Formula & Symmetry & System & Functional & Remark & Result \\
\hline
anti-K2NiF4-type K$_{4}$OBr$_{2}$(1 0 0) slab & - & film 12.8 angstroms in thickness & vdW-DF2 & - & ionisation energy 3.04 eV \\
Mg8Ag6Sn & R-3 & - & MACE-MPA-0 (machine-learned potential) & - & V/N 21.7 A^3/atom \\
Rh$_{8}$Ti(1 1 0) slab & No. 139 & film 11.4 angstroms in thickness & DFT (r2SCAN) & - & calculated band gap E$_{g}$ 0.00 eV \\
V$_{3}$B$_{2}$ & No. 127 & - & AM05 & - & electronic DOS in a window of about ±0.4 eV centered on the Fermi energy 0.405 states/eV per atom \\
Cd$_{2}$Rb$_{2}$OSe$_{2}$ & No. 12 & P incorporated on the Se sublattice, 1 of 8 replaced & DFT-PBEsol & doubtful & total spin magnetic moment of the cell 0.333 Bohr magnetons; maximum atom-resolved spin moment 0.100 Bohr magnetons \\
AlB$_{2}$P$_{2}$As & No. 119 & - & MVS & - & hole conductivity effective mass (directional harmonic mean) 0.289 m0 \\
Pt3Al & P4/mbm & Sn substituting for Al, 1 in 8 & DFT (r2SCAN) & doubtful: the cells may differ in a second way, such as a distortion that only some of them made, so their differences needn't come from the stated change & average distance from the dopant site to its 10 nearest neighbors 2.789 Å \\
YGe3 & Cmcm & - & hybrid DFT (HSE06) & - & electronic DOS in a window of about ±0.2 eV centered on the Fermi energy 0.262 states/eV per atom \\
Au$_{2}$Pd & No. 166 & - & AM05 & - & electronic DOS in a window of about ±0.2 eV centered on the Fermi energy 0.439 states/eV per atom \\
Co$_{2}$Mo(10$\bar{1}$0) slab & No. 194 & film 4.0 angstroms in thickness & DFT (r2SCAN) & doubtful & surface energy σ 2.49 J m⁻² \\
PtCaGe & No. 189 & - & PET-OMat-S (machine-learned potential) & - & Hill shear modulus 32.50 GPa; Hill-averaged Young's modulus 86.43 GPa; elastic stiffness c11 120.3 GPa; elastic stiffness c12 64.99 GPa; elastic stiffness c13 67.06 GPa; elastic stiffness c33 122.8 GPa \\
HfTiSb & P4/nmm & Bi substituting for Sb, 1 in 8 & hybrid DFT (HSE06) & - & electronic DOS in a window of about ±0.4 eV centered on the Fermi energy 0.461 states/eV per atom \\
Al$_{4}$Ca$_{5}$ & No. 12 & neutral Al vacancy (next to 2 Al), Al-rich limit, 36-atom supercell & DFT (LDA) & doubtful: it includes the strain energy of another functional's geometry & ΔE$_{f}$ 1.04 eV \\
Ti2CrZn & P4/mmm & (110) surface, 4.3 Å film & TM & doubtful: it includes the strain energy of another functional's geometry & surface energy σ 2.40 J m⁻² \\
CuAg$_{5}$(0 1 0) slab & No. 38 & film 7.0 angstroms in thickness & HSE12 & - & electronic DOS in a window of about ±0.2 eV centered on the Fermi energy 0.257 states/eV per atom \\
MnZrS3 & P21/m & - & DFT (LDA) & - & electronic DOS in a window of about ±0.2 eV centered on the Fermi energy 0.344 states/eV per atom; spin polarization ratio near the Fermi energy 51.64 %; maximum atom-resolved spin moment 4.000 Bohr magnetons \\